| Formula | Space group | System | Theory | Remark | B0 [GPa] | experiment |
|---|---|---|---|---|---|---|
| ordered Pb2SnS1.5Te1.5 | P3m1 | - | PET-OMAD-S (machine-learned potential) | - | 47 | - |
| AgCuO4Y2 | P-6m2 | - | MACE-MPA-0 (machine-learned potential) | - | 106 | - |
| MgSbTe2Br | C2/m | on the lattice of MgSbTe2I | GGA-PBEsol | - | 18 | - |
| MnPt10 | C2/m | - | PET-OMat-S (machine-learned potential) | - | 212 | - |
| ordered Ba0.5Sr0.5Zn2O3 | C2/m | - | rigid-ion Morse (force field) | doubtful: it relaxed to a cell whose proportions differ from the given one's by over 8% | 65 | - |
| TaTi3 | I4/mmm | - | r²SCAN | - | 133 | - |
| HfNi6Ge6 | P6/mmm | - | GGA-PBEsol | - | 172 | - |
| AuCr2Ni | P4/mmm | - | PET-OMat-S (machine-learned potential) | - | 211 | - |
| CSnTa3 | Cmcm | - | MACE-MPA-0 (machine-learned potential) | - | 182 | - |
| Ag2Cu3Pt2 | R3m | - | EAM (force field) | - | 151 | - |
| CuO6Y3 | P-1 | - | MACE-MPA-0 (machine-learned potential) | - | 143 | - |
| CoLaRuSi2 | I-4m2 | - | GGA-PBEsol | - | 136 | - |
| paraelectric lithium tantalate | - | - | r²SCAN | - | 165 | LiTaO3 (R3c): bulk modulus = 124.6 GPa (single crystal, 298 K, constant E, Reuss value from measured single-crystal elastic constants) |
| CInNbTa | P-3m1 | at the lattice parameters of NbVInC | SevenNet-l3i5 (machine-learned potential) | - | 218 | - |
| SrPtCu4 | P-6m2 | - | PET-OMat-S (machine-learned potential) | - | 98 | - |
| B4CrFe | P6/mmm | - | GGA-PBEsol | - | 273 | - |
| AgIn2Ni3Zr2 | P-4m2 | - | GGA-PBEsol | - | 146 | - |
| Ba2Zn7Tl | P-4m2 | - | PET-OMat-S (machine-learned potential) | - | 35 | - |
| AlIn2MgSn2 | Ibam | - | GGA-PBEsol | - | 43 | - |
| C10H5ClF2P2OS | P-1 | - | rVV10 | - | 13 | - |
| Cs2N4TiW | I-4 | - | HSE | - | 80 | - |
| HfMo3N6Ti2 | P3m1 | - | MACE-MPA-0 (machine-learned potential) | - | 324 | - |
| CdPb5SeTe5 | P3m1 | - | PET-OMAD-S (machine-learned potential) | - | 43 | - |
| AlIrRhZn | P4222 | - | PET-OMAD-S (machine-learned potential) | - | 208 | - |